Simulation summary

- film of YIr2(111) on SrAl4O7(100): r2SCAN+rVV10 with HSE06 band edges (remark: this method failed a lab check: a barrier's change between two metals on one substrate) Schottky barrier height for electrons 1.94 eV, Schottky barrier height for holes 3.66 eV
- film of TaSb2(001) on PbTi3O7(100): r2SCAN+rVV10 with HSE06 band edges (remark: this method failed a lab check: a barrier's change between two metals on one substrate) Schottky barrier height for electrons 0.47 eV, Schottky barrier height for holes 2.81 eV
- amorphous AlO1.29N0.14 on 1L MoS2: r2SCAN with hybrid band edges (remark: a learned potential made the glass; this method failed its lab check) CBO (AlO1.29N0.14 relative to MoS2) 2.194 eV, VBO (hole barrier) 2.197 eV
- film of SrSn2As2(0001) on MgF2(100): r2SCAN+rVV10 with HSE06 band edges (remark: this method failed a lab check: a barrier's change between two metals on one substrate) Schottky barrier height for electrons 2.00 eV, Schottky barrier height for holes 7.63 eV